First-principles data

trigonal K₂SnAs₂O₆ [P3̄m1] / r2SCAN meta-GGA / electron effective mass for density of states calculations: 1.4 m₀ / 300 K effective density of conduction-band states NC: 4e+19 cm^-3 / energy separation between the two lowest conduction bands: 1.72 eV / mh*: 4.1 m₀ / DOS effective mass m*_DOS (holes): 11 m₀ / valence band effective density of states Nv at 300 K: 9.5e+20 cm^-3